DFT results

Compound, Case, Theory, Remark, E_ads of the molecule (negative = bound) [eV]
bare Cu(111), "bis(tert-butylimido)bis(dimethylamido)molybdenum adsorbed, 1.48 nm² cell", rev-vdW-DF2//r2SCAN+rVV10, this method missed its lab check on desorption, -1.24
bare Co(0001), "butanethiol adsorbed, 0.84 nm² cell", rev-vdW-DF2//r2SCAN+rVV10, this method missed its lab check on desorption, -1.40
"amorphous MoO3, OH coverage 4.1 nm⁻² (native MoOx model)", "HfCl4 adsorbed, 1.46 nm² cell", optB88-vdW//r2SCAN+rVV10, not checked against measurements; one patch of a glass that a learned potential made, -1.10
amorphous Al2O3 with 7.2 OH per nm², "SiHCl3 adsorbed, 1.11 nm² cell", HSE06-D3(BJ)//r2SCAN+rVV10, not checked against measurements; includes a surface proton's move; one patch of a glass that a learned potential made; the slab has a lower form, -1.19
bare (0001) face of ruthenium, "H2O adsorbed on a full inhibitor layer of acetylacetone (enol) (bound by Hacac → C5H7O2* + ½ H2; 2.5 per nm²), 1.57 nm² cell", r2SCAN+rVV10, this method missed its lab check on layers' densities and losses, -0.65
TiN(100) (clean surface), "bis(ethylcyclopentadienyl)ruthenium adsorbed on a full inhibitor layer of trimethoxy(phenyl)silane (bound by SiPh(OMe)3 → SiC8H11O2* + CH3O*; 1.1 per nm²), 1.78 nm² cell", r2SCAN+rVV10, not checked against measurements, -1.04
hydroxylated m-ZrO2(-111) surface (4.5 bridging OH/nm²), "tetrakis(dimethylamido)hafnium adsorbed, 1.33 nm² cell", rev-vdW-DF2//r2SCAN+rVV10, not checked against measurements; includes a rearrangement of the surface, -2.35
"amorphous SiO2 after drying, with exposed, strained Si and a free OH coverage of 1.4 per nm²", "HfCl4 adsorbed on a full inhibitor layer of aniline (bound by aniline → C6H6N* + H*; 1.4 per nm²), less one molecule per cell,, 1.45 nm² cell", optB88-vdW//r2SCAN+rVV10, not checked against measurements; one patch of a glass that a learned potential made; the slab has a lower form, -1.36
β-Si3N4(0001) with 6.0 OH and 6.0 NH per nm², "(1-ethyl-1,4-cyclohexadiene)(ethylbenzene)ruthenium adsorbed, 1.50 nm² cell", rev-vdW-DF2//r2SCAN+rVV10, not checked against measurements; the slab has a lower form, -0.76
amorphous WO3 with 4.1 OH per nm² (a model of tungsten's native oxide), "MoCl5 adsorbed, 1.46 nm² cell", rev-vdW-DF2//r2SCAN+rVV10, not checked against measurements; one patch of a glass that a learned potential made, -1.20
OH-terminated amorphous TiO2 (4.1 OH nm⁻²), "(cyclopentadienyl)tris(dimethylamido)hafnium adsorbed, 1.46 nm² cell", r2SCAN+rVV10, not checked against measurements; one patch of a glass that a learned potential made; the adsorbed molecule has a nearly broken bond, -1.87
OH-terminated amorphous HfO2 (6.7 OH nm⁻²), "tetrakis(dimethylamido)hafnium adsorbed on a full inhibitor layer of methanethiol (bound by MeSH + OH* → CH3S* + H2O; 3.3 per nm²), 1.19 nm² cell", r2SCAN+rVV10, not checked against measurements; one patch of a glass that a learned potential made, -1.10